DFT results

formula, case, theory, remark, result
hydroxylated hexagonal La2O3(0001) (10.0 OH/nm²), "Cl atom (bonded to Mo; accepting an H bond from O) of intact adsorbed MoO2Cl2, at a coverage of 0.83/nm²", PBEsol ΔSCF on r²SCAN+rVV10 geometries, "not checked against measurements; one of several forms of this termination; the surface is metastable, as it has a lower form; partly dissociated, with a bond stretched by over 18%; a bond of the surface opens; a little less sure, as it converged slowly", chemical shift ΔEb of the chlorine 2p3/2 binding energy relative to chlorine bonded to molybdenum in MoO2Cl2 vapour -4.42 eV
rhombohedral (R3m) InGaZnO4 in which 6.25% of the Zn is replaced by W ([W] = 7.7×10²⁰ cm⁻³), "Ga and Zn on distinct layers, neutral supercell dopants, host r2SCAN lattice constants, 3m site symmetry, SOC neglected", LAK on r²SCAN geometries, not checked against measurements, host-core-aligned shift of the valence band maximum (VBM) with doping -0.082 eV; band-unfolding weight of the VBM state 77 %; proportion of the VBM wavefunction residing on W 0.2 %; VBM exchange splitting ΔEex (minority − majority) 0.002 eV; ΔEC on doping (host-core aligned) -0.036 eV; CBM spectral weight 99 %
amorphous Ga-Zn oxide (Ga:Zn = 5:1), "O atom (bonded to 3 Ga; 2.80 Å from the defect) at an O vacancy (charge 0; the missing O was bonded to 2 Ga and 1 Zn; nearest metals Ga at 1.2 Å, Ga at 1.6 Å, Zn at 2.5 Å, Ga at 3.1 Å and Ga at 3.3 Å)", DFT-r2SCAN, not checked against measurements; a learned potential made the glass; with the core hole its sign may differ, "O 1s XPS binding energy shift (initial-state approximation) referenced to the mean of all O sites in the defect-free film 0.62 eV; initial-state contribution to the O 1s binding energy shift, referenced to the same atom with no defect present -0.04 eV"
SiHI2* on Co/Si-terminated CoSi(100) with 1.9 EtCp/nm², cell cross-section 1.56 nm^2, RPBE//rev-vdW-DF2, the same calculation in rev-vdW-DF2 missed its lab check on clean surfaces, "formation energy taking HI(g), SiH4(g) and H2(g) as reference states -2.02 eV"
near-interface Si vacancy in Si2N2O/Si(001), "9.0 Å into Si from interface 2, 4-fold Si-coordinated site", TASK, one site in one model; one charge is only metastable; a nearby site is lower; a lower state of another sort isn't counted; the same calculation in HSE06 missed its lab check, defect level (+2/+1) above EV of silicon -0.32 eV
the gas-phase protolysis Ni(CH2CHCH2)Cp + CH3C(O)OH → Ni(CH3C(O)O)Cp + CH3CHCH2, -, r²SCAN-D4//ωB97X-D3(BJ), the same calculation in ωB97M-V missed its lab check on transition metals' reaction enthalpies, enthalpy of reaction at 298 K -8.5 kJ mol⁻¹
bare RuAl(110), "ordered monolayer of the carboxylic acid C9H18O2 (R-COOH → RCOO* + ½ H2, R = octyl), 3.99 molecules per nm², 1 per cell", BEEF-vdW on rev-vdW-DF2 geometries, this kind of calculation missed its lab check; r2SCAN+rVV10's magnetism here may be an artefact; such changes were mostly too negative, work function shift relative to the uncoated surface -1.34 eV
tungsten sulfide WS2, "W primary knock-on atom (PKA), 2H stacking, PKA with 6 bonded S, 150-atom cell, 0 K, lattice from r2SCAN+rVV10, launched along [-1 0.52 0.48 0.11] (36° from a bonded neighbour), path 0.9 Å from the W atom 3.0 Å in front", r²SCAN molecular dynamics, not checked against measurements; from the kinematics of one head-on collision with a free atom, E_min of H ions to transfer Ed (any surviving defect) 1580 eV; E_min of He ions to transfer Ed (any surviving defect) 410 eV; E_min of B ions to transfer Ed (any surviving defect) 163 eV; E_min of F ions to transfer Ed (any surviving defect) 101 eV; E_min of Ar ions to transfer Ed (any surviving defect) 58.3 eV; E_min of As ions to transfer Ed (any surviving defect) 41.6 eV
O_i in a-Ga-Zn-O (Ga:Zn = 1:1), "site adopting a peroxide structure at charge 0, where one O sits 1.92 and 1.93 Å from two Ga and the other 2.04 and 2.13 Å from two Zn", DFT-HSE06, "a learned potential made the glass; not checked against measurements, and a related check on crystals missed; the RPA puts such levels lower in energy; one site in one model; may include the glass's own relaxation; includes a lasting rearrangement of the glass", (0/2-) defect level below the bottom of the conduction band 1.52 eV
a-InZnO (In:Zn = 2:1), "Zn atom (bonded to 4 O at 1.92 to 2.07 Å), non-defective cell, melt-quench realization 8", r²SCAN with semicore states, such values missed their lab check; a learned potential made the glass, C_Q (e²qQ/h) of ⁶⁷Zn 18.2 MHz
a-GaZnO (Ga:Zn = 2:1), "Ga atom (bonded to 4 O; 3.96 Å from the defect) at an O vacancy (charge 0; the missing O was bonded to 3 Ga; nearest metals Ga at 1.4 Å, Ga at 1.9 Å, Ga at 2.7 Å, Zn at 3.2 Å and Ga at 3.5 Å)", DFT-r2SCAN, such values missed their lab check; a learned potential made the glass, C_Q(⁷¹Ga) 14.3 MHz; quadrupole asymmetry parameter η 0.48
aluminum nitride AlN, "complex formed by a Zr-on-Al substitution and a Ti-on-Al substitution, charge -1, spin 1/2, about Cs symmetry, nucleus: Al with 4 N at 1.85 to 1.91 Å, 4.08 Å from the atom with the most spin, mean of 2 alike", DFT-HSE06, the ground state is unsure; the isotropic part lacks core polarization, a_iso(²⁷Al) -9.88 MHz; ²⁷Al dipolar hyperfine coupling b (A∥ = a_iso + 2b) 1.45 MHz
Y substituted at the Ti position in non-crystalline TiSi, site average, RPBE on r²SCAN geometries, not checked against measurements; a learned potential made the glass, "formation energy of the substitutional atom, bulk Y and Ti references 0.53 eV"
an extra Li atom in amorphous GeSe, "charge +1, Fermi level at mid-gap, mean over cells' lowest sites", PBEsol on r²SCAN geometries, not checked against measurements; a learned potential made the glass, dissolution energy relative to bulk Li -1.72 eV; E_sol (ref. free Li atom) -3.40 eV
compressively strained SiO2/Si(001) (1.5% biaxial), Si atom (bonded to 3 O at 1.62 to 1.64 Å and 1 Si at 2.39 Å; 1.5 Å from the defect's centre; 1.3 Å into the amorphous SiO2 from the interface) at an O vacancy (charge 0; 2.7 Å into the amorphous SiO2 from the interface) in a stack, HSE06 ΔSCF, atoms' shifts narrowly missed their lab check; one small model of the interface; the frozen core made Si's shifts 12% too large in test molecules, Si 2p binding energy shift with respect to the same atom without the defect -0.62 eV
pristine Mo(110), "surface Mo atom (bonded to 10 Mo, and to Cl of the adsorbate; level with the adsorbate-free surface's top heavy atom; one of 6 alike) beside intact adsorbed WCl5, at a coverage of 0.89/nm²", r²SCAN ΔSCF on r²SCAN+rVV10 geometries, "its lab check passed, but had no case like this; at best metastable, as a reacted form is lower", "EB(Mo 3d5/2) (EF = 0, calibrated to one experimental line) 227.71 eV; Mo 3d5/2 chemical shift referenced to the substrate's own Mo 3d5/2 line -0.18 eV; ΔBE_initial(Mo 3d5/2) vs. substrate peak -0.02 eV; Mo 3d5/2 final-state shift vs. the substrate line -0.16 eV"
gas-phase proton-transfer reaction MoOCl4 + CH3CH2OH → MoO(CH3CH2O)Cl3 + HCl, -, transition-state theory with Eckart tunneling on ωB97M-V//ωB97X-D3(BJ), this method missed its lab check on rates, common logarithm of the high-pressure limiting rate coefficient in cm³ molecule⁻¹ s⁻¹ at 100 °C -15.1; common logarithm of the high-pressure limiting rate coefficient in cm³ molecule⁻¹ s⁻¹ at 200 °C -15.0; common logarithm of the high-pressure limiting rate coefficient in cm³ molecule⁻¹ s⁻¹ at 300 °C -15.0; common logarithm of the high-pressure limiting rate coefficient in cm³ molecule⁻¹ s⁻¹ at 400 °C -14.9
short-circuited TiN(111)/Hf0.5Zr0.5O2(001)/TiN(111) capacitor with a polar Pca2_1 film and N-terminated electrodes, "t = 8 cation layers, ordered alloy, B1 TiN strain-matched to the film, abrupt monodomain model, P = 0 for cubic fluorite, 1/2 excess H per outermost cation at the top interface, P pointing from top to bottom", r²SCAN+rVV10, not checked against measurements; an electrode reconstructed; an electrode reconstructed in the reference capacitor; includes any change in the interface's reconstruction, "energy of H addition to the stoichiometric interface, relative to H2 at 0 K, uncorrected -1.17 eV per H added"
monoclinic Ga2O3, "complex formed by a missing O atom and a C-on-O substitution, 3-fold Ga-coordinated O site (mean distance 1.91 Å) and 4-fold Ga-coordinated O site (mean distance 2.01 Å), total magnetic moment 1 μB for q = +1 and 0 μB for q = 0, metastable configuration for q = 0", DFT-HSE06, "one charge is never the lowest (negative U); such barriers missed their lab check, and real ones can be far lower", "classical electron capture barrier at charge +1 from the configuration coordinate diagram 0.12 eV; Marcus-theory energy barrier to electron capture, initial charge +1 0.13 eV"
rock salt AlN with As on 4.17% of the anion sites, "supercell of Al48N46As2, σij = 0 for all components", DFT-r2SCAN, the same calculation in r2SCAN+rVV10 missed its lab check, total energy relative to the wurtzite structure 470.8 meV per formula unit
a-In–Ga–Zn–O with cation ratio In:Ga:Zn = 3:2:1, "O atom (bonded to 1 In and 2 Ga; 3.82 Å from the defect) at an O vacancy holding one H (charge +1; as H on metal; the missing O was bonded to 1 In, 1 Ga and 1 Zn; nearest metals Ga at 1.7 Å, In at 2.0 Å, Zn at 3.2 Å, Ga at 3.2 Å and In at 3.7 Å)", DFT-r2SCAN, such values missed their lab check; a learned potential made the glass; includes a lasting rearrangement of the glass, oxygen-17 quadrupolar coupling C_Q 5.62 MHz; quadrupole asymmetry parameter η 0.15
PSG with a 1:8 P:Si atomic ratio (modeled as Si32P4O74), "reaction Si-O + CH3OH → Si-OCH3 + H-O of one molecule with one Si-O bond, for one representative 1.61 Å Si–O bond, attacked Si coordinated by 4 O, leaving O by 2 Si, Si–O–Si angle 162°", transition-state theory on r²SCAN+rVV10, not checked against measurements; the glass is a bond-switching model; no tunnelling or back reaction, "log10 of the pre-exponential factor in s⁻¹ at 900 °C, including the zero-point contribution 11.4"
N on As's site with added H near the interface of Al2O3 on As-terminated In0.5Ga0.5As(001), "3.8 Å into the In0.5Ga0.5As from interface 1, the upper As-terminated (001) face of In0.5Ga0.5As against Al2O3", DFT-HSE06, one site in one model; this method missed its lab check, "isotropic 69Ga hyperfine splitting constant of the atom bearing the most spin density, in the 0 charge state 2094.3 MHz"
clean (10-10)-oriented GaN surface, "Cl atom (bonded to Ga of the surface) of reacted Cl2 (split into Cl (on N) and Cl (on Ga)), at a coverage of 1.01/nm²", PBEsol ΔSCF on r²SCAN+rVV10 geometries, "its lab check passed, but had no case like this; other products may be lower", "Cl 2p3/2 binding energy (referenced to the vacuum level of the adsorbate-free surface, calibrated to one measured line) 203.46 eV"